DFT results

According to r2SCAN+rVV10, chalcopyrite ZnSiP₂ in I-42d, tetragonal has a shear modulus of 60 GPa and a Young's modulus of 149 GPa.
At the r2SCAN+rVV10 level, Bi₃Te₂Se₂ in C2/m, monoclinic shows a shear modulus of 10 GPa and a Young's modulus of 27 GPa.
According to r2SCAN, Zr₂CoNi in Amm2, orthorhombic has a shear modulus of 31 GPa and a Young's modulus of 87 GPa.
According to r2SCAN, Y3PdAl3Ge2 in P-62m has a shear modulus of 59 GPa and a Young's modulus of 147 GPa.
According to r2SCAN, hexagonal ZrP has a shear modulus of 86 GPa and a Young's modulus of 214 GPa.
According to r2SCAN, ScPdAl in P-62m, hexagonal has a shear modulus of 36 GPa and a Young's modulus of 99 GPa.
According to r2SCAN+rVV10, MgPd2 in Pnma has a shear modulus of 46 GPa and a Young's modulus of 124 GPa.
According to r2SCAN, KFe₂As₂ in I4/mmm, tetragonal has a shear modulus of 23 GPa and a Young's modulus of 57 GPa.
At the r2SCAN level, ordered Mg₀.₅Cd₀.₅Se₀.₅S₀.₅ in P3m1, trigonal shows a shear modulus of 17 GPa and a Young's modulus of 47 GPa.
At the r2SCAN level, AuV₂S₄ in Imm2, orthorhombic shows a shear modulus of 30 GPa and a Young's modulus of 76 GPa.
According to r2SCAN, BaSe₂S in P2₁, monoclinic has a shear modulus of 22 GPa and a Young's modulus of 55 GPa.
According to r2SCAN, SrBON in P2₁/c, monoclinic has a shear modulus of 40 GPa and a Young's modulus of 103 GPa.
At the r2SCAN+U level, Mg₈V₅O₁₆ in P-1, triclinic shows a shear modulus of 97 GPa and a Young's modulus of 238 GPa.
According to r2SCAN+rVV10, CaPdIn₄ in Cmcm, orthorhombic has a shear modulus of 29 GPa and a Young's modulus of 76 GPa.
According to r2SCAN+rVV10, Tl₂O₃ in Ia-3, cubic has a shear modulus of 34 GPa and a Young's modulus of 94 GPa.
According to r2SCAN, K2NaTlO3 in P21/c has a shear modulus of 18 GPa and a Young's modulus of 47 GPa.
At the r2SCAN level, Ca₃IrSi₃ in Cmcm, orthorhombic shows a shear modulus of 50 GPa and a Young's modulus of 125 GPa.
According to r2SCAN, HfPtSi in Pnma, orthorhombic has a shear modulus of 111 GPa and a Young's modulus of 281 GPa.
According to r2SCAN+rVV10, Sc3CoC4 in Immm has a shear modulus of 134 GPa and a Young's modulus of 325 GPa.
According to r2SCAN, Na2HgGeO4 in I-4 has a shear modulus of 19 GPa and a Young's modulus of 53 GPa.
According to r2SCAN, La₄ZrON₄ in R-3m, rhombohedral (no spin) has a shear modulus of 77 GPa and a Young's modulus of 197 GPa.
According to r2SCAN, Zr₆Ru₇Al₁₆ in Fm-3m, cubic has a shear modulus of 77 GPa and a Young's modulus of 198 GPa.
At the r2SCAN level, Li₃Nb₃TeO₁₂ in P1, triclinic shows a shear modulus of 83 GPa and a Young's modulus of 200 GPa.
At the r2SCAN level, SmAsO4 in I41/a shows a shear modulus of 70 GPa and a Young's modulus of 183 GPa.
According to r2SCAN+rVV10, Ti₄C₃S in P6₃/mmc, hexagonal has a shear modulus of 170 GPa and a Young's modulus of 406 GPa.
At the r2SCAN level, Ti₂GaGe₃ in Amm2, orthorhombic shows a shear modulus of 87 GPa and a Young's modulus of 209 GPa.
According to PBEsol, Ba₃In in P6₃/m, hexagonal has a shear modulus of 9 GPa and a Young's modulus of 21 GPa.
According to r2SCAN+rVV10, AlGe₂Bi in Cc, monoclinic has a shear modulus of 34 GPa and a Young's modulus of 85 GPa.
At the r2SCAN level, Ta₂CoAl₈ in P4/mmm, tetragonal shows a shear modulus of 79 GPa and a Young's modulus of 200 GPa.
According to r2SCAN, La₃BiO₆ in P2₁/c, monoclinic has a shear modulus of 33 GPa and a Young's modulus of 87 GPa.
According to r2SCAN+rVV10, LiHfSe₂ in P-3m1, trigonal has a shear modulus of 42 GPa and a Young's modulus of 103 GPa.
At the r2SCAN level, SrAg4Si2 in Cmmm shows a shear modulus of 36 GPa and a Young's modulus of 94 GPa.